r2SCAN ΔSCF run on InGaZnO4 (IGZO) in P2/m, point defect In_i, Ga and Zn ordered in rows, charge +3, on the In site with 6 O at 2.17 to 2.23 Å, atom: In with 5 O at 2.03 to 2.20 Å and 1 Zn at 2.90 Å, part of the defect (remark: such values missed their lab check, which had only other elements) finished: In 3d core-level binding energy shift relative to the average over In sites in the perfect crystal = 1.26 eV, In 3d initial-state CLS vs. site-averaged In in the defect-free host = 1.28 eV, screening contribution to the In 3d binding-energy shift vs. the indium site average in the pristine crystal = -0.02 eV